Calculated properties

At the PBE+D3(BJ) level, B2NP (space group No. 38) (under uniaxial strain of -1.5% in the [100] direction) shows a longest distance from P to its first shell of neighbours of 2.016 Å and a mean transverse strain of 0.242 %.